Computed values

a-Al2O3 with an OH site density of 7.2 sites/nm², bis(tert-butylimido)bis(dimethylamido)molybdenum adsorbed, 2.22 nm² periodic slab, gas held at 10 Pa; transition-state theory on r²SCAN+rVV10 (remark: not checked against measurements; includes a surface proton's move; one patch of a glass that a learned potential made; the slab has a lower form); log10 θ_eq of the intact molecule at 250 °C, neglecting reactions: -4.2
bare W(110), HfCl4 adsorbed on a full inhibitor layer of butanethiol (bound by BuSH → C4H9* + S* + ½ H2; 2.7 per nm²), less one molecule per cell,, 1.48 nm² cell, gas at 10 Pa; transition-state theory on optB88-vdW//r²SCAN+rVV10 (remark: not checked against measurements; with estimated vibrations); log10 θ_eq of the intact molecule at 250 °C, neglecting reactions: 0.0
hydroxylated monoclinic ZrO2(-111) facet bearing 4.5 bridging OH groups per square nanometer, MoCl5 adsorbed on a full inhibitor layer of butanethiol (bound by BuSH + OH* → C4H9S* + H2O; 3.0 per nm²), less one molecule per cell,, 1.33 nm² periodic slab, gas held at 10 Pa; transition-state theory on rev-vdW-DF2//r²SCAN+rVV10 (remark: not checked against measurements; with estimated vibrations); log10 θ_eq of the intact molecule at 400 °C, neglecting reactions: -0.1
clean Cu(111), H2O adsorbed on a full inhibitor layer of methanethiol (bound by MeSH → CH3S* + ½ H2; 6.1 per nm²), 1.48 nm² periodic slab, gas held at 10 Pa; transition-state theory on rev-vdW-DF2//r²SCAN+rVV10 (remark: r2SCAN+rVV10 missed its lab check on layers' densities and losses); log10 θ_eq of the intact molecule at 250 °C, neglecting reactions: -8.0
amorphous Si2N2O with 1.7 NH2, 3.4 OH and 3.4 NH per nm², HfCl4 adsorbed on a full inhibitor layer of (dimethylamino)trimethylsilane (bound by SiMe3(NMe2) + H* → SiC3H9* + C2H7N; 2.5 per nm²), less one molecule per cell,, 1.18 nm² cell, gas at 10 Pa; transition-state theory on rev-vdW-DF2//r²SCAN+rVV10 (remark: not checked against measurements; one patch of a glass that a learned potential made; the slab has a lower form; with estimated vibrations); log10 θ_eq of the intact molecule at 250 °C, neglecting reactions: -6.8
bare C54-TiSi2(001), HfCl4 adsorbed on a full inhibitor layer of pyridine (bound by pyridine → C5H4N* + H*; 3.8 per nm²), 1.57 nm² cell, gas at 10 Pa; transition-state theory on rev-vdW-DF2//r²SCAN+rVV10 (remark: not checked against measurements; the slab has a lower form; with estimated vibrations); log10 θ_eq of the intact molecule at 250 °C, neglecting reactions: -9.5
amorphous Si3N4 with 4.3 NH2 and 4.3 NH per nm², Mo(CO)6 adsorbed on a full inhibitor layer of 2,2,6,6-tetramethyl-3,5-heptanedione (enol) (bound by Hthd + NH2* → C11H19O2* + NH3; 1.7 per nm²), 1.16 nm² cell, gas at 10 Pa; transition-state theory on rev-vdW-DF2//r²SCAN+rVV10 (remark: not checked against measurements; one patch of a glass that a learned potential made; the slab has a lower form; with estimated vibrations); log10 θ_eq of the intact molecule at 250 °C, neglecting reactions: -10.0
amorphous TiO2 with 4.1 OH per nm², HfCl4 adsorbed on a full inhibitor layer of 3-hexyne (bound by hexyne + H* → C6H11*; 2.7 per nm²), less one molecule per cell,, 1.46 nm² cell, gas at 10 Pa; transition-state theory on HSE06-D3(BJ)//r²SCAN+rVV10 (remark: not checked against measurements; one patch of a glass that a learned potential made; with estimated vibrations); log10 θ_eq of the intact molecule at 250 °C, neglecting reactions: 0.0
H-covered Si0.5Ge0.5(100)-(2×1) in which both atoms of every dimer carry one H each, SiHCl3 adsorbed, 1.22 nm² periodic slab, gas held at 10 Pa; transition-state theory on r²SCAN+rVV10 (remark: not checked against measurements; one random arrangement of the alloy); log10 θ_eq of the intact molecule at 250 °C, neglecting reactions: -9.6
amorphous SiO2 with 4.1 OH per nm², MoO2Cl2 adsorbed on a full inhibitor layer of bis(dimethylamino)dimethylsilane (bound by SiMe2(NMe2)2 + H* → SiC4H12N* + C2H7N; 2.1 per nm²), less one molecule per cell,, 1.45 nm² cell, gas at 10 Pa; transition-state theory on r²SCAN+rVV10 (remark: not checked against measurements; a better pose may have been missed; one patch of a glass that a learned potential made; the reference layer relaxed to a lower form; the slab has a lower form; with estimated vibrations); log10 θ_eq of the intact molecule at 400 °C, neglecting reactions: -8.5
clean Ru(0001), trihydrido(trimethylamine)aluminium adsorbed, 1.01 nm² periodic slab, gas held at 10 Pa; transition-state theory on r²SCAN+rVV10; log10 θ_eq of the intact molecule at 250 °C, neglecting reactions: 0.0
bare TiN(100), MoOCl4 adsorbed on a full inhibitor layer of ethanol (bound by EtOH → C2H5O* + ½ H2; 6.7 per nm²), 1.78 nm² cell, gas at 10 Pa; transition-state theory on optB88-vdW//r²SCAN+rVV10 (remark: not checked against measurements; each molecule is taken to wait as the bound ion; the adsorbed precursor is ionized, so this holds only at about one per cell; with estimated vibrations); log10 θ_eq of the intact molecule at 400 °C, neglecting reactions: -1.0